Calculated properties

When a Sn–Cu defect pair (Sn_Si–Cu_i) in silicon (charge 0, spin 1/2, about C2v symmetry, nucleus: Sn with 4 Si at 2.53 to 2.59 Å and 1 Cu at 2.77 Å, part of the defect, 2.77 Å from the atom with the most spin) is calculated with r²SCAN on HSE06 geometries (remark: probably depends on the cell's size; the isotropic part lacks core polarization), the isotropic component of the tin-119 hyperfine tensor is -259 MHz and the anisotropic ¹¹⁹Sn hyperfine coupling constant b (A∥ = a + 2b) is -1.71 MHz.
We ran r²SCAN+rVV10 on Be-Ti co-doped wurtzite AlN with 4.17% Be and 4.17% Ti on the cation sites (no applied stress, one SQS realization with cell contents Al44Be2Ti2N48) and found that its average Bader charge of Al is 2.50 e, its average Bader charge of Be is 1.73 e, its average Bader charge of Ti is 2.05 e and its average Bader charge of N is -2.45 e.
When cubic rocksalt (B1) AlN with beryllium and silicon substituting 25% and 25% of the cations, respectively (no applied stress, one SQS realization with cell contents Al24Be12Si12N48) is calculated with r²SCAN+rVV10, the effective coordination of Al atoms is 5.9, the average length of bonds to Al is 1.993 Å, the effective coordination of Si atoms is 5.7, the average length of bonds to Si is 1.895 Å, the effective coordination of Be atoms is 3.3 and the average length of bonds to Be is 1.768 Å.
We ran r²SCAN molecular dynamics on the recoil ejection of N from the surface of bare θ-TaN(0001), ending in Ta (kick along the outward normal to the N atom, which has 6 N-Ta bonds to the surface and lies 1.47 Å below the highest atom, 0.89 nm² cell at 0 K, one trajectory after a recoil of 11.13 eV) and found that its instantaneous restoring force experienced by N at time 4.48 fs is 7.18 eV/Å, its instantaneous restoring force experienced by N at time 9.9 fs is 6.23 eV/Å, its instantaneous restoring force experienced by N at time 15.7 fs is -3.18 eV/Å, its instantaneous restoring force experienced by N at time 21.99 fs is -4.85 eV/Å, its instantaneous restoring force experienced by N at time 26.33 fs is 1.17 eV/Å and its instantaneous restoring force experienced by N at time 31.66 fs is 5.32 eV/Å.